{"formula": "tetragonal FePd15Cu4", "sg": "P4/mmm", "xc": "DFT-r2SCAN", "formation energy from the elements [eV/atom]": -0.08}
{"formula": "InGaSnO5", "sg": "P2/m", "xc": "DFT-r2SCAN", "mass per unit volume [g/cm3]": 6.20, "energy relative to the most stable decomposition products [meV atom⁻¹]": 15, "atomisation energy per atom [eV/atom]": 4.76}
{"formula": "monoclinic CuP2", "sg": "P21/c", "xc": "the study of doping limits (r2SCAN, against HSE06's band edges)", "E_C − E_F at the n-type doping limit [eV]": 0.167, "p-type Fermi-level pinning energy above the valence-band maximum [eV]": -0.81}
{"formula": "(011)-oriented orthorhombic ZrMoMn surface", "sg": "Cmcm", "xc": "DFT-r2SCAN", "surface formation energy [J m⁻²]": 2.40}
{"formula": "ScInO3", "sg": "R-3", "xc": "DFT-HSE06", "calculated smallest direct band-gap energy E_g,dir [eV]": 5.13, "mass per unit volume [g/cm3]": 5.68, "energy relative to the most stable decomposition products [meV atom⁻¹]": 39}
{"formula": "monoclinic Sr3IrZn3", "sg": "C2/m", "xc": "r2SCAN+rVV10", "shear modulus μ [GPa]": 17, "Young's modulus [GPa]": 44}
{"formula": "rhombohedral TlSc4Se3", "sg": "R-3m", "xc": "DFT-r2SCAN", "bulk modulus K [GPa]": 81}
{"formula": "Hf2TiO6", "sg": "P42/mnm", "xc": "DFT-r2SCAN", "mass per unit volume [g/cm3]": 7.82, "energy relative to the most stable decomposition products [meV atom⁻¹]": 50, "atomisation energy per atom [eV/atom]": 7.42}